Computed values

| Compound | Space group | Case | Method | Remark | Result |
|---|---|---|---|---|---|
| amorphous oxide with a metal composition of In:Ga:Zn = 3:1:1 | - | In atom (bonded to 6 O; to 5 O without the defect; 2.48 Å from the defect) at interstitial H (charge -1; as a hydroxyl; nearest metals Ga at 2.4 Å, In at 2.5 Å, In at 2.6 Å, Ga at 2.9 Å and In at 3.1 Å) | r²SCAN | not checked against measurements; a learned potential made the glass; it may ionize in a larger cell; metals trap two of the electrons, and in HSE06 such forms are almost never as stable as charge +1; includes a lasting rearrangement of the glass; without the cell's charged background, about 0.2 eV higher per unit of positive charge; with the core hole its sign may differ | In 1s XPS binding energy shift (initial-state approximation) referenced to the mean of all In sites in the defect-free film -0.05 eV; initial-state chemical shift of the In 1s XPS binding energy from the same atom's defect-free value -0.50 eV |
| cadmium telluride (CdTe) | - | defect pair of a missing Te atom and a missing Te atom, minimum-energy configuration at every charge state | HSE06 | the pair may not be bound; not checked against measurements | (+4/+2) defect level above the top of the valence band 0.39 eV; pressure derivative of the (+4/+2) level position above the valence-band maximum -187 meV/GPa; pressure coefficient of the (+4/+2) transition level relative to the conduction band, as depth below the CBM 273 meV/GPa |
| TS1 of aqueous Si-N scission by H$_2$F$_3$⁻ (silicon nitride modeled as the cluster Si(NHSiH$_3$)$_2$(NH$_2$)-NH$_2$) | - | 3 further explicit waters, etchant at 1 mol/L, associative path; at this point: Si-F forms | B3LYP-D4/C-PCM | - | Si–N_LG distance (LG: leaving group) 1.843 Å; magnitude of the imaginary wavenumber 83 1/cm; forming Si–F bond distance 2.435 Å; bond angle between the attacking and departing groups 75 degrees |
| interfacial Ga in the coincidence cell of Cu(111) on Ta-terminated trigonal Ta$_2$N(0001) | - | interfacial solute density of one atom per 0.72 nm², 13:9 surface cells in coincidence at 13.9°, Ta$_2$N side strained by -1.2% and -1.2% | r²SCAN | not checked against measurements; an idealized interface, with no sites tried inside the Ta2N; the conductor would break within itself first | ΔE$_{seg}$^s, bulk Cu substitutional site → Ta$_2$N fracture surface (negative if segregation is favored) -0.18 eV |
| bare m-WO$_3$(001) surface | - | etch step *W + *OH + HF(g) → *W-F + H2O(g) (HF turning OH into H2O; once the site has reacted with 1 HF), 1.08 nm^2 surface supercell | rev-vdW-DF2//r²SCAN+rVV10 | not checked against measurements; the barrier may be largely the molecule's release from another site | energy barrier from the adsorbed state 0.04 eV; transition-state energy relative to the separated reactants -0.70 eV; reverse reaction barrier with the products still adsorbed 0.08 eV |
| TiTaN2 | I41/amd | interstitial Si, an ordered alloy | r²SCAN | not checked against measurements; it pushes an atom of N off its site | E$_{sol}$(Si) vs. bulk Si 7.92 eV |
| Ru(0001) (clean) | - | band of the antisymmetric deformation of CH3 bonded to Pt (6 modes per cell) at the reacting site after the step Pt(MeCp)Me3 → C9H15Pt* + H* (Pt(MeCp)Me3 dissociates at a C-H bond of the ring's methyl), supercell cross-section 1.0 nm² | r²SCAN+rVV10 | such values missed their lab check in r2SCAN+rVV10; the product may have lower forms | harmonic vibrational frequency of the band's lowest mode 1432 1/cm; harmonic vibrational frequency of the band's highest mode 1462 1/cm |
| clean (0001)-oriented α-Al$_2$O$_3$ surface | - | surface Al atom (bonded to 3 O, and to N of the adsorbate; 0.3 Å above the adsorbate-free surface's top heavy atom; one of 2 alike) beside intact adsorbed Ta(NtBu)(NEt2)3, areal coverage of 0.73 per square nanometer | PBEsol ΔSCF on r²SCAN+rVV10 geometries | its lab check passed, but had no case like this; partly dissociated, with a bond stretched by over 18%; its calibration, in a metal, may not carry over | Al 2p3/2 core-level binding energy (CLBE, from the surface's pre-adsorption vacuum level, aligned to one measured peak) 77.56 eV |
| oxidative addition reaction CoCl$_2$ + N$_2$H$_4$ → Co(NH$_2$)$_2$Cl$_2$ in the gas phase | - | - | ωB97M-V//ωB97X-D3(BJ) | this method missed its lab check on transition metals' reaction enthalpies; a ground state's spin is unsure | heat of reaction ΔH at 298 K 63.5 kJ mol⁻¹; free enthalpy of reaction Δ$_r$G at 100 °C and 1 bar 108.1 kJ mol⁻¹; free enthalpy of reaction Δ$_r$G at 200 °C and 1 bar 119.8 kJ mol⁻¹; free enthalpy of reaction Δ$_r$G at 300 °C and 1 bar 131.0 kJ mol⁻¹; free enthalpy of reaction Δ$_r$G at 400 °C and 1 bar 141.9 kJ mol⁻¹ |
| the gas-phase ligand exchange TaH3Cp2 + Al(CH3)3 → TaH3(CH3)Cp + Al(CH3)2Cp | - | - | transition-state theory with Eckart tunneling on ωB97M-V//ωB97X-D3(BJ) | not checked against measurements | log10 of the fraction of collisions leading to reaction at 100 °C (high-pressure limit) -29.0; log10 of the fraction of collisions leading to reaction at 200 °C (high-pressure limit) -24.2; log10 of the fraction of collisions leading to reaction at 300 °C (high-pressure limit) -21.1; log10 of the fraction of collisions leading to reaction at 400 °C (high-pressure limit) -18.8 |
| Ru substituting for Co at the coincidence interface of B20 CoSi(001) with O-terminated α-quartz SiO2(0001) | - | one solute atom per 1.54 nm², matched at 8:7 surface cells, rotated by 0°, SiO2 strained by 2.9% and 1.8% | r²SCAN | not checked against measurements; an idealized interface, with no sites tried inside the SiO2; the partner has distorted; r2SCAN probably overstates its magnetism; the host has moments that may be an artifact; the interface was relaxed in a higher electronic state | impurity segregation energy at the most favourable site with respect to a substitutional lattice site in bulk CoSi (negative = exothermic) -0.72 eV |
| bixbyite indium oxide | - | Na on the In site, charge -2, S6 symmetry, local vibrational mode: the only one, 2-fold degenerate, in a phonon gap | PBEsol at r²SCAN's lattice | its lab check passed, but had no case like this; may lie within the host's longitudinal optical band | harmonic wavenumber ν̃ 262 1/cm |